formula; symmetry; method; formation energy [eV/atom]
Lu₃PtRh₂; #123; r²SCAN; -1.1